With r2SCAN meta-GGA, we obtain for YTi$_{2}$ (space group R-3m) (lattice fixed to that of YSc$_{2}$) a mean distance to the nearest neighbour of 3.089 Å and a mean distance from the Ti site to its 12 nearest neighbours of 3.337 Å.